DFT results

GGA-PBEsol run on AgGeMg2Te4 [I-42m, tetragonal], Sb_{Ge}, on 1 of 5 sublattice sites finished: substitution energy = 0.22 eV
HSE run on EuZnSbF, (100) film, about 8 Å thick, with Bi for the outermost Sb finished: magnetic moment = 1.75 μB per atom
r²SCAN+SOC run on As3Ge3La10 [P31m, trigonal], neutral Va_{La} (next to 3 As, 3 Ge and 8 La), 48-site supercell, all Δμ = 0 relative to the elemental phases (remark: doubtful: it includes the strain energy of another functional's geometry) finished: formation energy = 1.18 eV
LDA run on Ni2Ti2Zn3(10-11) slab [R-3m, rhombohedral], 10.7-Å-thick slab (remark: doubtful: it includes the strain energy of another functional's geometry) finished: surface energy = 2.32 J/m²
LDA run on AsLa8S3Te4 [R-3m, rhombohedral], Br_{S}, on 1 of 6 sublattice sites finished: substitution energy = 1.42 eV
HSEsol run on Ga2NbPt9 [P4/mmm, tetragonal], Cd_{Ga}, on 1 of 4 sublattice sites finished: density of states within about 0.4 eV of the Fermi level = 0.384 states/eV per atom
v2-sregTM run on BiMoO4 [Pnc2, orthorhombic] (remark: doubtful: the average over energy may be far from the value at the Fermi level itself, and can even change the other way) finished: density of states within about 0.4 eV of the Fermi level = 0.200 states/eV per atom
GGA-PBEsol run on Co4NiPd(11-20) slab [P-6m2, hexagonal], 3.8-Å-thick slab finished: surface energy = 2.59 J/m²
r²SCAN run on S3Sc4Se [Cmmm, orthorhombic], neutral Va_{Se}, 32-site supercell, all Δμ = 0 relative to the elemental phases finished: formation energy = 3.83 eV
r²SCAN run on MoV6, (100) film, ~9 Å thick ({332} of the parent cubic lattice), outermost V replaced by Ta finished: work function = 3.69 eV
r²SCAN run on GaNOZn [Pmc2_1, orthorhombic], neutral Zn_{Ga}, 32 atoms per supercell finished: mean outward shift of the defect site's first shell of neighbours = 0.075 Å, largest shift of a host atom = 0.079 Å
r²SCAN run on HgS3SeZn3(11-20) slab [R3m, rhombohedral], 3.9-Å-thick slab finished: electron affinity = 3.64 eV
HSE run on FeLiO3 [R-3, rhombohedral], neutral Va_{Li}, 40-site supercell, all Δμ = 0 relative to the elemental phases (remark: doubtful: it includes the strain energy of another functional's geometry) finished: formation energy = 6.09 eV
HSEsol run on Mg2In7 [P-31m], (10-11) surface, 8.4 Å film (remark: doubtful: it includes the strain energy of another functional's geometry) finished: surface energy = 0.44 J/m²
TM run on WRu5 [P-62m], (10-10) surface, 4.1 Å film finished: work function = 4.56 eV
GGA-PBEsol run on Ba2HgO3 [C2/c] finished: electron effective mass = 0.48 electron masses